1. ScCoGa (C2/m): r²SCAN with spin–orbit coupling magnetic anisotropy constant 0.16 MJ/m³, magnetic anisotropy energy 0.046 meV per magnetic atom